Calculated properties

Crystal, Symmetry, Method, Result, observed
NaScSiO4, Pnma, r2SCAN meta-GGA, theoretical density 3.26 g cm⁻³; formation energy ΔEcp relative to the most competing phases -10 meV/atom; cohesive energy 6.18 eV/atom, -
CdZnO2, Pna21, HSE06 hybrid DFT, calculated Eg 1.62 eV, -
NaCu5S3, "Cmcm, #63", r2SCANh, volume 16.9 Å3/atom, -
Ca2VSbO6, Cmc21, r2SCAN meta-GGA, theoretical density 3.92 g cm⁻³; formation energy ΔEcp relative to the most competing phases -6 meV/atom; cohesive energy 5.56 eV/atom, -
Pd3Au3Zn2Al4, "P-3m1, #164", r2SCAN meta-GGA, ΔEf -0.55 eV/atom, -
Bi2MgTe4, "R-3m, #166", r2SCAN+rVV10, ΔEf -0.48 eV/atom, -
(0001)-oriented BaSn2Bi surface, "R-3m, #166", r2SCAN+rVV10, specific surface energy 0.50 J/m², -
Ta3Co4Be8, "Fm-3m, #225", r2SCAN meta-GGA, ΔEf -0.28 eV/atom, -
Cu2CdGeSe2S2, "C2, #5", DD-r2SCANH with spin-orbit coupling, calculated Eg 1.06 eV, -
beta-Ga2Se3, -, HSE06 hybrid DFT, calculated Eg^dir 2.11 eV, "band gap = 1.98 eV (β, 300 K, electrical)"
NiPtSn2, P-3m1, r2SCAN meta-GGA, bulk elastic modulus 134 GPa, -
(010)-oriented HfGa surface, "Cmcm, #63", DFT (PBEsol), vacuum work function 3.36 eV, -
(10-10)-oriented HoNi4In surface, "P6_3mc, #186", RPBE, DFT-RPBE adsorption energy E_ads of N -0.20 eV, -
(01-2)-oriented Ba2PdH4 surface, "P1, #1", r2SCAN+rVV10, specific surface energy 0.65 J/m², -
Sc2GeSe4, "Fd-3m, #227", r2SCAN+rVV10, modulus of rigidity (G) 8 GPa; modulus of elasticity 24 GPa, -
Ni15Zn12Al2As2, "P2/m, #10", r2SCAN meta-GGA, volume 12.0 Å3/atom, -